crystal & space group & case & functional & remark & result \\
\hline
SnGeSeTe & R3m & - & r2SCAN+rVV10 & doubtful: it includes the strain energy of another functional's geometry & energy of formation -0.2 eV/atom \\
ZnSiO3 & C2/m & (100) facet, 11.8 Å film & DFT-LDA & - & electron affinity 5.1 eV \\
bcc In & - & (110) facet, 13.5 Å film & RPBE & doubtful & density of states within about 0.2 eV of the Fermi level 0.530 states/eV per atom \\
rock-salt NbC & Fm-3m & N_i (q = 0) defect, 54-atom cell & DFT-LDA & - & density of states within about 0.4 eV of the Fermi level 0.355 states/eV per atom \\
InGaAsSb & R3m & - & GGA-PBE & - & density of states within about 0.2 eV of the Fermi level 0.087 states/eV per atom \\
GaMg14Ba & Amm2 & Sn_Mg defect (site 2 of 7), 1.79% Sn & r²SCAN & - & lattice constant a 10.36 Å; lattice constant b 6.360 Å; lattice constant c 11.77 Å; mean distance from the doped site to its 12 nearest neighbours 3.238 Å; change in volume per atom -0.022 % \\
AlSe & C2/m & Se_i (q = 0) defect, 36-atom cell, Se-rich & vdW-DF-C09 & doubtful: it includes the strain energy of another functional's geometry & defect formation energy -0.4 eV \\
Zr2HfN3 & Pmmn & (010) facet, 4.6 Å film & r²SCAN & - & work function 2.6 eV \\